Computed values

outward diffusion of O at the Si/Ti-terminated TiSi(210) surface, axes b < c < a, 1.0 O atoms/nm², from its most stable site up to 2.15 Å deep to that on the surface
functional: BEEF-vdW on rescaled rev-vdW-DF2 geometries
remark: not checked against measurements; a host atom moved far off its site
overall activation energy (no ZPE): 0.54 eV

α-AlF₃(01-12), six-coordinated site, reaction Al(Me2amd)* + 2 F* → Al vacancy + AlF2(Me2amd)(g) (Me2amd = N,N'-dimethylacetamidinate) at a top Al atom (originally bonded to 6 F), 1.92 nm² cell
functional: r2SCAN+rVV10
remark: not checked against measurements
etch product desorption energy: 6.30 eV

Ruddlesden-Popper Sr5Ti4O13 with 2 La for Sr and 2 Al for Ti in 2 formula units, lowest arrangement found, stress-free, space group P-1, the ideal Ruddlesden-Popper cell's axes a ≤ b
functional: PBEsol
remark: the same calculation in r2SCAN+rVV10 missed its lab check; its symmetry isn't settled
a-axis soft-mode frequency: 134 cm⁻¹
soft-mode frequency (E ∥ b): 134 cm⁻¹
soft-mode frequency along the c axis: 169 cm⁻¹
relative weight of the soft mode in the phonon part of the permittivity (E ∥ a): 0.32
relative contribution of the soft mode to the lattice dielectric constant along b: 0.26
fraction of the c-axis ionic permittivity due to the soft mode: 0.18

a regular Si-Si bond near the interface of SiO2 on Si0.75Ge0.25(001) strained to Si, 1.5 Å into the Si0.75Ge0.25 from interface 1, at a site bonded to 1 O + 3 Si
functional: HSE06
remark: one site in one model
net magnetic moment (spin only) in charge state 0: 0.00 Bohr magnetons
shortest distance across the site, Si-Si (charge state 0): 2.31 Å

amorphous Si₃N₄ functionalized with NH₂ (4.3/nm²) and NH (4.3/nm²), etch step (*N)2(*NH)Si(NH2) + HF(g) + NH3(g) → (*N)2SiF(NH2)···*NH2 + NH3(g) (HF adding across the Si-N back bond (to *NH), with NH3 as the proton's relay), at the Si that starts bonded to N at 1.71, N at 1.71, N at 1.81 and N at 1.85 Å, 1.16 nm² cell
functional: rev-vdW-DF2//r2SCAN+rVV10
remark: r2SCAN+rVV10 missed its lab check on barriers; a higher saddle may lie on the way; a lower path may exist; its edge-sharing tetrahedra may be unusually reactive; one patch of a glass that a learned potential made; one site of one small amorphous model; other bonds change too; the saddle covers only a later part of the step; the surface is metastable, as it has a lower form
E(TS) − E(adsorbed reactants): 0.88 eV
E(TS) − E(separated reactants): -0.66 eV

amorphous Ru₈₀P₂₀ with one added Zr atom, relaxed from the largest voids, mean over sites
functional: RPBE on r2SCAN geometries
remark: not checked against measurements; a learned potential made the glass
formation energy in the Zr-rich limit (bulk Zr reference): -0.94 eV

P42/nmc HfO₂ containing 12.5 cation% La, 6.25 cation% Si and compensating vacancies on 3.12% of O sites, stress-free, one quasi-random Hf26La4Si2O62 cell
functional: PBEsol
remark: not checked against measurements; the tetragonal cell is distorted, and is tetragonal only on average
shortest cell edge in the pseudocubic setting: 5.118 angstrom
intermediate edge length of the pseudocubic cell: 5.162 angstrom
maximum pseudocubic lattice parameter: 5.171 angstrom

HfF4(100), ligand transfer F* + GaCl3 → Cl* + GaFCl2, which hands Cl to a top Hf atom (originally bonded to 6 F), 1.52 nm² cell
functional: rev-vdW-DF2//r2SCAN+rVV10
remark: r2SCAN+rVV10 missed its lab check on barriers; a higher saddle may lie on the way
forward activation barrier starting from the adsorbed reactant: 0.46 eV
energy of the transition state relative to the isolated reactants: -0.52 eV
barrier for the reverse step, starting from the adsorbed products: 0.05 eV
overall activation energy with desorption included, taken as the largest climb from any state to a later one: 1.57 eV

splitting of adsorbed CN into adsorbed carbon and adsorbed N on Al-terminated NiAl(100)
functional: r2SCAN+rVV10//rev-vdW-DF2
remark: the same calculation in rev-vdW-DF2 missed its lab check
ETS − EIS, with the adsorbed reactant as initial state: 1.72 eV

a shorted capacitor of polar (Pca21) ZrO2 (111) between Ru(0001) electrodes, 6 cation planes thick, hcp Ru strained to fit the film, abrupt single-domain model, polarization counted from cubic fluorite, with 1/2 N added for each outermost cation at its top interface, polarized away from the top interface
functional: r2SCAN+rVV10
remark: not checked against measurements; includes any change in the interface's reconstruction
excess-N formation energy E_f relative to the stoichiometric interface (μN from N₂ at 0 K, uncorrected): -0.53 eV per N added

single Co adatom on Pt(1 ML, pseudomorphic)/Ir(111)
functional: transition-state theory on RPBE with r2SCAN+rVV10's prefactor
remark: not checked against measurements; the added element's arrangement is assumed; only a scale, as the barrier is under 3 kT
k_hop per path along the easiest direction (T = 250 °C): 7.3e+10 s⁻¹
k_hop per path along the easiest direction (T = 400 °C): 1.3e+11 s⁻¹

Pb adatom on porous free-standing graphene lacking one six-atom ring, the 6 dangling-bond edge atoms each capped by one F
functional: HSE06+rVV10 on r2SCAN+rVV10 geometries
remark: the same calculation in r2SCAN+rVV10 missed its lab check; a lower state that displaces an atom of the sheet isn't counted
−ΔE_ads at the most stable site, relative to the free atom: 0.54 eV
lowest-energy-site energy with respect to an adatom on the pristine monolayer: -0.08 eV

wurtzite AlN with Ca on 16.7% of the cation sites and Ti on 16.7% of the cation sites, (0001) film at -3% biaxial strain, one quasi-random Al32Ca8Ti8N48 cell, lowest unconstrained path found for polarization reversal in 48 formula units
functional: r²SCAN
remark: not checked against measurements
ferroelectric switching barrier: 55.4 meV per formula unit

amorphous InGaZnO_x (In/Ga/Zn molar ratio 2/1/3), O atom (neighbours Ga at 1.91 Å (which has 4 O), Zn at 1.96 Å (4 O), Zn at 2.04 Å (4 O), Zn at 2.07 Å (4 O); 2.21 Å from the defect) at an O vacancy (charge +2; the missing O was bonded to 2 Ga and 2 Zn; nearest metals Ga at 2.1 Å, Zn at 2.2 Å, Zn at 2.4 Å, Ga at 2.4 Å and Zn at 3.2 Å)
functional: LAK ΔSCF on r2SCAN geometries
remark: not checked against measurements; a learned potential made the glass; without the cell's charged background, about 0.2 eV higher per unit of positive charge
O 1s core-level shift (CLS) from the mean O binding energy in the pristine film: 0.42 eV

hexagonal SiC (4H, P6₃mc) with 1.3×10²¹ Se atoms/cm³ occupying 2.78% of the C positions, periodic array of neutral dopants, site beside 4 Si (hexagonal), at the undoped r2SCAN lattice, site symmetry m, no spin-orbit coupling
functional: LAK on r2SCAN geometries
remark: not checked against measurements; another form is close in energy, and other methods may prefer it
shift of the lowest VBM sublevel (doped − undoped): -0.025 eV
SW of the lowest VBM sublevel: 47 %
ΔE on doping of the 2nd-lowest split VBM level: 0.047 eV
spectral weight of the second-lowest sublevel of the split valence band edge: 43 %

bare Co(0001), Cl atom (bonded to Al, and to Co of the surface; one of 3 alike) of intact adsorbed AlCl3, coverage 1.19 per nm²
functional: RPBE ΔSCF on r2SCAN+rVV10 geometries
remark: its lab check passed, but had no case like this; at best metastable, as a reacted form is lower
Cl 2p3/2 BE (vs. EF, one-point calibration to experiment): 198.66 eV

diamond cubic elemental silicon (Fd-3m, no. 227), (Zn_Si + Crᵢ) complex, charge -1, spin 5/2, about C3v symmetry, nucleus: Cr with 1 Zn at 2.48 Å and 9 Si at 2.51 to 2.78 Å, part of the defect and with the most spin
functional: r2SCAN on HSE06 geometries
spin density integrated over the atom's Voronoi cell: 3.648 electrons

orthorhombic MgZnO₂ (Pmc2₁, no. 26), point defect Auᵢ, an ordered alloy
functional: HSE06
remark: a lower state may be missing; a further charge may be stable; this method missed its lab check
lowest stable defect charge state: 0.00 e

reaction Al(Me-amd)(CH3)* → Al(Me-amd)* + CH3* on Al/Cu-terminated η2-CuAl(001) (axes b < c < a), Me-amd: N,N'-dimethylacetamidinate
functional: optB88-vdW//rev-vdW-DF2
remark: the same calculation in rev-vdW-DF2 missed its lab check
ETS − EIS, with the adsorbed reactant as initial state: 1.81 eV

hexagonal TaN (tantalum mononitride) (P-62m, no. 189), point defect Heᵢ, under 1 bar of He, if no compound forms
functional: RPBE on rescaled r2SCAN geometries
remark: not checked against measurements
log10 of the helium solubility (atoms per host atom) at 100 °C: -75.2
log10 of the helium solubility (atoms per host atom) at 400 °C: -44.5
log10 of the helium solubility (atoms per host atom) at 800 °C: -30.3

monoclinic ZrO2 (P21/c), Pd on Zr's site, net spin 1 μB at charge +1 and 0 μB at charge 0
functional: DD-r2SCAN
remark: the same atoms are lower as another defect; such values missed their lab check
lattice relaxation energy in charge state +1, starting from the relaxed structure of charge state 0: 1.06 eV
HR factor, q = +1, starting at the q = 0 geometry: 29
effective mode energy in charge state +1, one-dimensional +1/0 configuration coordinate: 31 meV
lattice relaxation energy in charge state 0, starting from the relaxed structure of charge state +1: 1.07 eV
HR factor, q = 0, starting at the q = +1 geometry: 27
effective mode energy in charge state 0, one-dimensional +1/0 configuration coordinate: 33 meV

hexagonal NbSi₂ (niobium disilicide) (P6₂22, no. 180), point defect Ir_Si
functional: r²SCAN
Ir Bader charge: -1.34 e
Ir site moment, m(Ir): 0 Bohr magnetons
trace of the relaxation volume tensor: 4.6 Å^3
shortest Ir-Si interatomic distance: 2.51 angstrom
shortest Ir-Nb interatomic distance: 2.69 angstrom

(101) surface of α-cristobalite SiO₂ with 4.9 Q³ silanols/nm², band of the O-H stretch of hydrogen-bonded OH bonded to Si (one mode per cell) at the reacting site after the step O-H* + Hf(NEt2)4 → O-Hf(NEt2)3* + HNEt2, 1.6 nm² cell
functional: r2SCAN+rVV10
remark: not checked against measurements; the product may have lower forms
integrated IR absorption intensity per cell, polarised along the surface normal: 590 km/mol

hydroxylated α-Al2O3(0001), with 15.3 bridging OH per nm², band of the O-H stretch of OH bonded to two Al (one mode per cell) at the reacting site after the step O-H* + (O)2HfCl2* → (O)3HfCl* + HCl (earlier: HfCl4 binds at O-H and loses Cl as HCl, then the grafted group loses Cl as HCl to another O-H), 1.4 nm² cell
functional: PBEsol
remark: not checked against measurements; the product may have lower forms; rough, from few k-points
infrared band strength per cell, summed over the two in-plane axes: 24 km/mol

SiBr₂* → SiBr* + Br* on the Si-terminated Mo₅Si₃(110) surface
functional: r2SCAN+rVV10//rev-vdW-DF2
remark: the same calculation in rev-vdW-DF2 missed its lab check
ETS − EIS, with the adsorbed reactant as initial state: 0.65 eV
ETS relative to the gas-phase reactant: -2.31 eV

the reaction CH3CH2I* → CH2CH2I* + H* on Ru(0001) precovered with 1.9 (Cp) per nm², 1.59 nm² cell
functional: rev-vdW-DF2
remark: the saddle is mainly another motion than the bond's breaking; a reactant or product has no intact minimum; further bonds break past the saddle
d(C–H) at the transition state for the bond being cleaved: 1.16 angstrom
magnitude of the TS imaginary frequency with the slab atoms held fixed: 85 cm⁻¹
net atomic Bader charges summed over the adsorbate in the transition state: -0.12 e
zero-point energy correction to the forward activation energy: -0.08 eV

adsorbed W monomer on compressively strained Cu(100) (3%, biaxial)
functional: RPBE
remark: not checked against measurements; the adatom is metastable, as it's lower once it enters or rearranges the surface; functionals disagree on its spin
minimum activation energy for surface diffusion by hopping: 0.609 eV
adatom–surface atom exchange barrier, Eex: 0.540 eV

SiF₄* → SiF₃* + F* elementary reaction on Si-terminated IrSi ((011) facet, axes b < a < c) with an Cl precoverage of 5.1 per nm², 1.57 nm² cell
functional: harmonic transition-state theory on RPBE//rev-vdW-DF2
remark: the layer rearranges into a higher form than its reference, and a lower one may exist
log10 of the site-normalized backward rate constant in s⁻¹ at unit coverages, 300 °C: 2.1
log10 of the reactive sticking coefficient at 300 °C, neglecting site blocking by the layer: -25.9

bixbyite indium sesquioxide (Ia-3, no. 206), (C_O + W_In) complex, in its lowest form at each charge
functional: HSE06
remark: not checked against measurements
(+1/+3) charge transition level above the VBM: 1.81 eV

zinc-blende GaAs (F-43m), As on Ga's site next to Ga on As's site, charge +1, spin 1/2, about Cs symmetry, nucleus: As with 4 Ga at 2.44 to 2.48 Å, 3.98 Å from the atom with the most spin, mean of 2 alike
functional: r2SCAN on HSE06 geometries
remark: probably depends on the cell's size; sensitive to the k-mesh
CQ(⁷⁵As): 14.6 MHz
spin density integrated over the atom's Voronoi cell: 0.068 electrons

cubic InP (indium(III) phosphide) (F-43m, no. 216), Ni_In at the perfect screw dislocation, Burgers vector 1/2⟨110⟩, line along ⟨110⟩, core structure: glide set, reconstructed with a double period, one defect per 16.7 Å of line
functional: HSE06 on r2SCAN geometries
remark: the same calculation in r2SCAN missed its lab check in Si
segregation energy to the dislocation with EF at VBM + 0.55 eV, sign chosen so that positive means attraction: 1.00 eV
segregation energy to the dislocation with EF at VBM + 1.25 eV, sign chosen so that positive means attraction: 0.22 eV

rhombohedral lanthanum aluminum oxide (R-3c, no. 167), substitutional vanadium impurity at the aluminum site, net spin 0 μB at charge +2 and 1 μB at charge +1
functional: HISS
remark: this method missed its lab check
(+1/+2) charge transition level above the VBM: 1.57 eV
(+1/+2) charge transition level below the CBM: 4.59 eV